DFT results

Sr2Pd3MgBi4 (P-4m2) was studied in SevenNet-0 (machine-learned potential), where its energy of formation equals -0.60 eV per atom. Sb3Al5PAs7 (Pm, #6) was studied in LDA (remark: doubtful: it includes the strain energy of another functional's geometry), where its energy of formation equals -0.10 eV per atom. PdNi2Si4 (R-3m, #166) was studied in mBEEF (remark: doubtful: it includes the strain energy of another functional's geometry), where its energy of formation equals -0.39 eV per atom. Within HSE06, SrLa2SnO6 (R3, #146) is found to have an energy of formation of -2.89 eV per atom. Within rMS-RPBEl, BaNiSnGe2 (I4mm, #107) (remark: doubtful: it includes the strain energy of another functional's geometry) is found to have an energy of formation of -0.45 eV per atom. Within HSE06, BaGd2Se3 (P-3m1, #164) (remark: not the ground state; doubtful: it includes the strain energy of another functional's geometry) is found to have an energy of formation of -2.03 eV per atom. Within PET-OMat-S (machine-learned potential), Ca5In (C2/m, #12) is found to have an energy of formation of -0.14 eV per atom. Within r²SCAN, LaAg2Al2 (I4/mmm, #139) is found to have an energy of formation of -0.38 eV per atom.